Calculated properties

monoclinic As2GaIn (space group Cm), +1.5% biaxial strain parallel to (001), zero out-of-plane strain | MACE-MPA-0 (machine-learned potential) | strain-induced change in total energy: 4.415 meV/atom | direction-averaged in-plane stress σip (positive for tension): 1.705 GPa